| Crystal | Functional | Remark | Result |
|---|---|---|---|
| Si(100)–NiSi2 interface, with interfacial As | r2SCAN meta-GGA | - | interface energy per unit area 0.59 J m⁻² |
| a-ZrO2 covered by crystalline IrOs, with 2 interfacial O atoms per nm² | r2SCAN meta-GGA | a learned potential made the glass | workfunction of the detached gate metal 5.832 eV; ideal work of separation with unrelaxed surfaces 1.942 J m⁻² |
| rhombohedral GeTe(11-20)/La2Hf2O7(110) interface | r²SCAN+rVV10 with HSE06 band edges | - | valence-band edge of GeTe above that of La2Hf2O7 3.04 eV; conduction-band edge of GeTe above that of La2Hf2O7 -2.16 eV |
| 6H-SiC(0001)–Rh2Sn interface | r²SCAN with HSE06 band edges | this method failed its lab check | barrier height ΦBn 0.98 eV; barrier height ΦBp 1.93 eV |
| MoSSe monolayer (S side down)/Cu(110) | r²SCAN+rVV10 with HSE06 band edges | this method failed a lab check: a barrier's change between two contacts, against spectra | barrier height ΦBn 0.384 eV; barrier height ΦBp 1.564 eV |
| Ir(111)–Sr-terminated SrZrO3(010) interface | r²SCAN+rVV10 | - | interfacial distance 2.32 angstrom |
| KSb0.75Nb0.25O3/Bi0.5Y0.5ScO3 heterostructure grown on KSb0.75Nb0.25O3(001) | a dielectric-dependent hybrid + spin-orbit coupling | - | valence-band edge of KSb0.75Nb0.25O3 above that of Bi0.5Y0.5ScO3 -1.471 eV; calculated bandgap of KSb0.75Nb0.25O3 3.201 eV; calculated bandgap of Bi0.5Y0.5ScO3 4.197 eV |
| GaN(0001)–ZrPt3 interface | r²SCAN with HSE06 band edges | this method failed its lab check | barrier height ΦBn 1.26 eV; barrier height ΦBp 1.89 eV |